First-principles data

According to PET-OMATPES, layered Li2MnO3 (C2/m) (remark: or higher) has a temperature of full disorder of 4000 K.